Computed values

formula & system & method & remark & maximum deposition temperature within the ALD window, scanned from 50 to 400 °C [°C] \\
\hline
Rh deposition on an Rh(111) substrate by thermal ALD with sequential exposures to RhH(CO)4 and then H2 & doses: 10 Pa for 2 s then 100 Pa for 10 s, with 5 s purges & a mean-field microkinetic model on rev-vdW-DF2 (worse than guessing on published processes) & this model missed its lab check; the model has no sink for the precursor's carbon, so any that stays limits growth; no sign that the precursor is stable; the precursor may go on decomposing, so the real window may end far lower & 50 \\
three-step thermal ALD of Ru on a (0001)-oriented Ru substrate, dosing Ru(C5H5)2, O3 and H2 in that order & doses: 10 Pa for 2 s then 100 Pa for 10 s then 100 Pa for 10 s, with 5 s purges & a mean-field microkinetic model on rev-vdW-DF2 (worse than guessing on published processes) & this model missed its lab check; the model has no sink for the precursor's carbon, so any that stays limits growth; no sign that the precursor is stable; rests on which adsorbates are assumed to crowd each other; the precursor may go on decomposing, so the real window may end far lower; the film may be impure & 400 \\